Compound	Case	Theory	Remark	Result
the aqueous half-reaction [Cu(HO2)(H2O2)(O2)(H2O)] + e⁻ ⇌ [Cu(HO2)3(H2O)]⁻	ligand, in any protonation state: peroxide	ωB97M-V/C-PCM//B3LYP-D4 with no outer waters and a literature proton hydration energy	the same calculation in ωB97M-V/SMD missed its lab check; a ligand is largely a radical, so the oxidation state is only formal	standard potential E° vs. SHE 0.52 V
hydroxylated monoclinic HfO2(001), with 7.6 bridging OH per nm²	C atom (bonded to 2 H, O and C) of intact adsorbed EtOH, coverage 0.95 per nm²	r²SCAN ΔSCF on r²SCAN+rVV10 geometries	its lab check passed, but had no case like this	binding energy Eb of the carbon 1s level with respect to the vacuum level of the surface without adsorbates (calibrated to one measured line) 292.12 eV
InAs (space group F-43m) doped with 5.6×10²⁰ cm⁻³ Y occupying 3.12% of the In sublattice	neutral dopants in a periodic supercell, lattice constants fixed at the undoped r2SCAN+rVV10 values, without SOC	TASK on r²SCAN geometries	not checked against measurements	rms electron–impurity matrix element times supercell volume at momentum transfer 0.90 Å⁻¹, 1.27 eV from the band edge 120 eV Å³
monoclinic zirconium dioxide	fluorine–scandium defect pair (F_O–Sc_Zr), charge +1, spin 1/2, on the O site with 3 Zr at a mean 2.09 Å, about C1 symmetry, nucleus: Zr with 7 O at 2.05 to 2.24 Å, 2.19 Å from the atom with the most spin	PBEsol on HSE06 geometries	the isotropic part lacks core polarization	axial hyperfine parameter b of ⁹¹Zr (defined by A∥ = a + 2b) 0.29 MHz